First-principles data

crystal & space group & method & maximum long-time d-shell magnetic moment in the paramagnetic phase [μ_B] & largest instantaneous d-shell moment m_inst [μ_B] \\
\hline
Mg₂NiS₄ & Cmmm & PBEsol+DMFT & 0.000 & 1.045 \\